Simulation summary

La3CuSnS7 (P63), Ag substituting for Cu, 1 in 4 by HSEsol -> theoretical widest gap in the density of states around EF 2.925 eV, theoretical HOMO-LUMO gap 2.925 eV
ZrTa5Nb4 (P4/mmm) by PET-MAD-S 1.6 (machine-learned potential) -> lowest optical phonon frequency at Γ (imaginary shown as negative) 34.66 cm⁻¹
Cd9Hg6Te2Se13 (Cm), dopants far apart by Stillinger-Weber (force field) -> pair binding energy (negative = bound) -0.186 eV
YNiSn (P31m), aluminum substituting for tin (AlSn), 1 of 9 replaced by r²SCAN+rVV10+SOC (remark: doubtful: it includes the strain energy of another functional's geometry) -> substitution energy 0.40 eV
Mg2HgZn2Te5 (Imm2) by SOGGA -> theoretical smallest valence-to-conduction band gap at the same k-point 0.864 eV
LaCu2BiO2Se2 (P4mm), Cd substituting for Bi, 1 in 4 by hybrid DFT (HSE06) (remark: doubtful: it includes the strain energy of another functional's geometry) -> substitution energy 0.77 eV
YHfIr2(110) surface (P4/mmm), t_film = 9.1 Å by vdW-DF2 -> theoretical bandgap energy 0.00 eV
Mn2Au3Al (P4mm) by hybrid DFT (HSE06) -> density of states N(E) averaged over approximately EF ± 0.2 eV 0.215 states/eV per atom, electron spin polarization in an energy window around EF 9.49 %, largest on-site spin moment 4.446 Bohr magnetons
Cs3Rb2AuBi2(10-10) surface (R-3m), t_film = 5.5 Å by HISS -> E_vac − E_CBM 1.73 eV
Ba2Au3(11-20) surface (R-3m), t_film = 11.9 Å by DFT (PBEsol) -> vacuum work function 2.92 eV
Sr3In7Ga4 (P-1), cadmium substituting for indium (CdIn) (5-fold site), 1 of 14 replaced by hybrid DFT (HSE06) -> substitution energy 0.08 eV
Ti3W4(0001) surface (R-3m), t_film = 12.7 Å by DFT (LDA) -> vacuum work function 4.76 eV